Calculated properties

Formula & Case & Theory & Remark & Result \\
\hline
diamond (Fd-3m) with Ga on 1.56% of the C sites (2.8×10²¹ cm⁻³) & periodic array of neutral dopants, at the undoped r2SCAN lattice, no spin-orbit coupling & LAK on r2SCAN geometries & not checked against measurements; its carriers are neither clearly free nor bound; the valence band edge is ill-defined & calculated VBM-referenced mean energy of the in-gap impurity band (IB) for majority spin 0.27 eV; calculated bottom of the majority-spin impurity band in the band gap, measured from the valence band maximum 0.00 eV; calculated upper edge of the majority-spin impurity band in the gap, measured from the valence band maximum 0.70 eV; in-gap impurity band filling (majority spin) 81 %; proportion of the impurity-induced majority-spin gap states residing on gallium 21 %; combined contribution of the sites adjacent to the Ga dopant to the spin-majority defect band in the gap 30 % \\
AlP (F-43m) with C on 3.12% of the Al sites (7.6×10²⁰ cm⁻³) & periodic array of neutral dopants, at the undoped r2SCAN lattice, no spin-orbit coupling & LAK on r2SCAN geometries & not checked against measurements & calculated VBM-referenced mean energy of the in-gap impurity band (IB) for majority spin 1.76 eV; calculated bottom of the majority-spin impurity band in the band gap, measured from the valence band maximum 1.49 eV; calculated upper edge of the majority-spin impurity band in the gap, measured from the valence band maximum 1.84 eV; in-gap impurity band filling (majority spin) 98 %; proportion of the impurity-induced majority-spin gap states residing on carbon 23 %; combined contribution of the sites adjacent to the C dopant to the spin-majority defect band in the gap 42 % \\
4H-SiC (P63mc) with a substitutional Zn concentration of 3.0×10²¹/cm³ (6.25% of Si lattice sites) & uncharged dopants in a regular array, each on a hexagonal site next to 4 carbon atoms, r2SCAN lattice as before doping, 3m symmetry at the dopant, SOC ignored & HSE06 on r2SCAN geometries & not checked against measurements; another form is close in energy, and other methods may prefer it; its carriers are neither clearly free nor bound; the valence band edge is ill-defined & calculated VBM-referenced mean energy of the in-gap impurity band (IB) for majority spin 0.63 eV; calculated bottom of the majority-spin impurity band in the band gap, measured from the valence band maximum -0.03 eV; calculated upper edge of the majority-spin impurity band in the gap, measured from the valence band maximum 1.07 eV; in-gap impurity band filling (majority spin) 22 %; proportion of the impurity-induced majority-spin gap states residing on zinc 18 %; combined contribution of the sites adjacent to the Zn dopant to the spin-majority defect band in the gap 59 % \\
R3m InGaZnO4 with 11.1% of the In atoms replaced by Pb (1.4×10²¹ cm⁻³) & Ga and Zn on separate crystal planes, periodically arranged neutral dopants, cell fixed to the undoped r2SCAN one, spin-orbit interaction omitted & TASK on r2SCAN geometries & not checked against measurements & calculated VBM-referenced mean energy of the in-gap impurity band (IB) for majority spin 1.51 eV; calculated bottom of the majority-spin impurity band in the band gap, measured from the valence band maximum 1.26 eV; calculated upper edge of the majority-spin impurity band in the gap, measured from the valence band maximum 1.57 eV; in-gap impurity band filling (majority spin) 100 %; proportion of the impurity-induced majority-spin gap states residing on lead 36 %; combined contribution of the sites adjacent to the Pb dopant to the spin-majority defect band in the gap 53 % \\
rhenium-doped In2O3 (Ia-3) containing 9.5×10²⁰ cm⁻³ of substitutional Re_In (3.12% of that sublattice) & neutral dopant in a periodic supercell, site coordinated by 6 O, undoped r2SCAN lattice parameters, site symmetry -3, without SOC & TASK on r2SCAN geometries & not checked against measurements & calculated VBM-referenced mean energy of the in-gap impurity band (IB) for majority spin 1.37 eV; calculated bottom of the majority-spin impurity band in the band gap, measured from the valence band maximum 1.19 eV; calculated upper edge of the majority-spin impurity band in the gap, measured from the valence band maximum 1.46 eV; in-gap impurity band filling (majority spin) 100 %; proportion of the impurity-induced majority-spin gap states residing on rhenium 64 %; combined contribution of the sites adjacent to the Re dopant to the spin-majority defect band in the gap 20 % \\
AlSb:Ge (F-43m, N_Ge = 2.7×10²⁰ cm⁻³, 1.56% of Al sites) & periodic impurity array (q = 0), undoped r2SCAN+rVV10 latt. params., w/o SOC & TASK on r2SCAN geometries & not checked against measurements & calculated VBM-referenced mean energy of the in-gap impurity band (IB) for majority spin 1.34 eV; calculated bottom of the majority-spin impurity band in the band gap, measured from the valence band maximum 1.07 eV; calculated upper edge of the majority-spin impurity band in the gap, measured from the valence band maximum 1.41 eV; in-gap impurity band filling (majority spin) 95 %; proportion of the impurity-induced majority-spin gap states residing on germanium 22 %; combined contribution of the sites adjacent to the Ge dopant to the spin-majority defect band in the gap 53 % \\
ZnS in the cubic F-43m structure with 1.56% of the Zn atoms replaced by Ga (4.0×10²⁰ cm⁻³) & neutral dopants on a regular lattice, r2SCAN cell of the dopant-free crystal, SOC off & r²SCAN & not checked against measurements & calculated VBM-referenced mean energy of the in-gap impurity band (IB) for majority spin 2.56 eV; calculated bottom of the majority-spin impurity band in the band gap, measured from the valence band maximum 2.33 eV; calculated upper edge of the majority-spin impurity band in the gap, measured from the valence band maximum 2.60 eV; in-gap impurity band filling (majority spin) 97 %; proportion of the impurity-induced majority-spin gap states residing on gallium 38 %; combined contribution of the sites adjacent to the Ga dopant to the spin-majority defect band in the gap 44 % \\
zinc-doped cubic BN (space group F-43m), 3.12% B-site substitution, 2.7×10²¹ cm⁻³ & neutral dopants on a regular lattice, r2SCAN cell of the dopant-free crystal, SOC off & r²SCAN & not checked against measurements; its carriers are neither clearly free nor bound; the valence band edge is ill-defined & calculated VBM-referenced mean energy of the in-gap impurity band (IB) for majority spin 0.11 eV; calculated bottom of the majority-spin impurity band in the band gap, measured from the valence band maximum -0.04 eV; calculated upper edge of the majority-spin impurity band in the gap, measured from the valence band maximum 0.31 eV; in-gap impurity band filling (majority spin) 97 %; proportion of the impurity-induced majority-spin gap states residing on zinc 15 %; combined contribution of the sites adjacent to the Zn dopant to the spin-majority defect band in the gap 33 % \\
AlAs (space group F-43m) doped with C to 1.4×10²¹ cm⁻³ (6.25% substitution of Al) & neutral dopants on a regular lattice, r2SCAN cell of the dopant-free crystal, SOC off & TASK on r2SCAN geometries & not checked against measurements & calculated VBM-referenced mean energy of the in-gap impurity band (IB) for majority spin 1.42 eV; calculated bottom of the majority-spin impurity band in the band gap, measured from the valence band maximum 1.15 eV; calculated upper edge of the majority-spin impurity band in the gap, measured from the valence band maximum 1.52 eV; in-gap impurity band filling (majority spin) 96 %; proportion of the impurity-induced majority-spin gap states residing on carbon 25 %; combined contribution of the sites adjacent to the C dopant to the spin-majority defect band in the gap 45 % \\
R3m InGaZnO4 with 25% of the Ga atoms replaced by Pb (3.1×10²¹ cm⁻³) & Ga and Zn on separate crystal planes, periodically arranged neutral dopants, cell fixed to the undoped r2SCAN one, spin-orbit interaction omitted & LAK on r2SCAN geometries & not checked against measurements; its carriers are neither clearly free nor bound & calculated VBM-referenced mean energy of the in-gap impurity band (IB) for majority spin 1.82 eV; calculated bottom of the majority-spin impurity band in the band gap, measured from the valence band maximum 0.78 eV; calculated upper edge of the majority-spin impurity band in the gap, measured from the valence band maximum 2.12 eV; in-gap impurity band filling (majority spin) 87 %; proportion of the impurity-induced majority-spin gap states residing on lead 34 %; combined contribution of the sites adjacent to the Pb dopant to the spin-majority defect band in the gap 49 % \\